DFT results

| Formula | Case | Theory | Remark | Result |
|---|---|---|---|---|
| amorphous SiCN:H with a hydrogen content of 21 at.% (simulation cell Si$_{46}$N$_{32}$C$_{26}$H$_{28}$) | reaction Si-C + HCl → Si-Cl + H-C of one molecule with one Si-C bond, minimum from a search over such bonds | r²SCAN+rVV10 | this method missed its lab check on reaction energies; the glass is a bond-switching model; this glass's gap and easiest reactions may be those of defects; may be too high, as the bonds picked for it gave no value | reaction energy ΔE referenced to the isolated molecule and the bare glass, negative if favorable -1.29 eV |
| the reaction cyclo[CCH2CHCHCHCH2CH2CH]* → cyclo[CCHCH2CH2CHCHCHCH]* + H* on Al/Cu-terminated θ-CuAl2(101) | - | RPBE//rev-vdW-DF2 | not checked against measurements | ΔE of reaction with adsorbates at infinite separation 0.29 eV |
| HCHO* → HCO* + H* on Cp-precovered Mo(110) (2.3 Cp/nm²) | lateral cell area: 1.75 nm² | rev-vdW-DF2 | not checked against measurements | ΔE of reaction with adsorbates at infinite separation -0.39 eV |
| a-TeO$_2$ | reaction Te-O + HF → Te-F + H-O of one molecule with one Te-O bond, one bond selected for low E$_{TS}$, r = 2.13 Å, CN(attacked Te) = 4 O, CN(leaving O) = 2 Te, θ(Te–O–Te) = 112° | r²SCAN+rVV10 | this method missed its lab check on reaction energies; a learned potential made the glass; the molecule splits at another bond first | reaction energy ΔE referenced to the isolated molecule and the bare glass, negative if favorable -0.79 eV |